[LAK on r2SCAN geometries] amorphous indium-zinc oxide (1:2 In:Zn), O atom (bonded to 1 In and 3 Zn; 3.77 Å from the defect) at an O vacancy holding one H (charge -1; as H on metal; the missing O was bonded to 2 In and 2 Zn; nearest metals Zn at 1.9 Å, In at 1.9 Å, Zn at 2.4 Å, In at 2.6 Å and Zn at 3.0 Å) (remark: such values missed their lab check; a learned potential made the glass; it may ionize in a larger cell; metals trap two of the electrons, and in HSE06 such forms are almost never as stable as charge +1): quadrupole coupling C_Q of ¹⁷O = -2.30 MHz
[r²SCAN] amorphous indium-gallium oxide (1:2 In:Ga), O atom (bonded to 4 Ga; 3.28 Å from the defect) at interstitial H (charge -1; as a hydroxyl; nearest metals Ga at 2.4 Å, Ga at 2.4 Å, Ga at 2.5 Å, In at 2.6 Å and Ga at 3.1 Å) (remark: such values missed their lab check; a learned potential made the glass; metals trap two of the electrons, and in HSE06 such forms are almost never as stable as charge +1; includes a lasting rearrangement of the glass): quadrupole coupling C_Q of ¹⁷O = -3.00 MHz, field-gradient asymmetry η = 0.37
[HSE06 on r2SCAN geometries] amorphous gallium-zinc oxide (1:5 Ga:Zn), O atom (bonded to 4 Zn; 3.09 Å from the defect) at interstitial H (charge -1; as H on metal; nearest metals Zn at 1.6 Å, Zn at 1.6 Å, Zn at 2.8 Å, Zn at 2.9 Å and Zn at 3.2 Å) (remark: such values missed their lab check; a learned potential made the glass; usually not the lowest form at this charge; includes a lasting rearrangement of the glass): quadrupole coupling C_Q of ¹⁷O = -1.85 MHz
[r²SCAN] amorphous In-Ga-Zn oxide (In:Ga:Zn = 10:1:1), O atom (bonded to 2 In and 1 Zn; 3.06 Å from the defect) at interstitial H (charge -1; as H on metal; nearest metals Zn at 1.8 Å, In at 1.9 Å, In at 2.9 Å, In at 3.3 Å and In at 3.4 Å) (remark: such values missed their lab check; a learned potential made the glass; the structure isn't a minimum in HSE06; usually not the lowest form at this charge): quadrupole coupling C_Q of ¹⁷O = 2.26 MHz, field-gradient asymmetry η = 0.60
[LAK on r2SCAN geometries] amorphous indium-zinc oxide (2:1 In:Zn), O atom (bonded to 4 In and 1 Zn; to 3 In and 1 Zn without the defect; 3.74 Å from the defect) at an O vacancy (charge +2; the missing O was bonded to 3 In; nearest metals In at 2.4 Å, In at 2.5 Å, Zn at 2.8 Å, In at 3.2 Å and In at 3.4 Å) (remark: such values missed their lab check; a learned potential made the glass; the sign means little, as η is near 1): quadrupole coupling C_Q of ¹⁷O = -1.36 MHz
[LAK on r2SCAN geometries] non-crystalline In–Ga–Zn oxide with [In]:[Ga]:[Zn] = 4:1:1, O atom (bonded to 2 In and 1 Ga; 2.62 Å from the defect) at interstitial H (charge -1; as a hydroxyl; nearest metals In at 2.5 Å, In at 2.5 Å, Zn at 2.5 Å, In at 2.8 Å and In at 3.0 Å) (remark: such values missed their lab check; a learned potential made the glass; metals trap two of the electrons, and in HSE06 such forms are almost never as stable as charge +1; includes a lasting rearrangement of the glass): quadrupole coupling C_Q of ¹⁷O = 4.26 MHz
[LAK on r2SCAN geometries] amorphous indium-gallium oxide (1:5 In:Ga), O atom (bonded to 1 In and 2 Ga; 3.66 Å from the defect) at an O vacancy (charge 0; the missing O was bonded to 1 In and 2 Ga; nearest metals Ga at 1.6 Å, Ga at 2.1 Å, In at 2.2 Å, Ga at 3.0 Å and Ga at 3.3 Å) (remark: such values missed their lab check; a learned potential made the glass): quadrupole coupling C_Q of ¹⁷O = 4.95 MHz
[HSE06 on r2SCAN geometries] non-crystalline In–Ga–Zn oxide with [In]:[Ga]:[Zn] = 5:1:3, O atom (bonded to 2 In and 2 Zn; 3.46 Å from the defect) at an O vacancy (charge 0; the missing O was bonded to 2 In and 2 Zn; nearest metals Zn at 1.6 Å, Zn at 1.7 Å, In at 2.0 Å, In at 2.3 Å and Ga at 3.3 Å) (remark: such values missed their lab check; a learned potential made the glass; the structure isn't a minimum in HSE06): quadrupole coupling C_Q of ¹⁷O = 2.64 MHz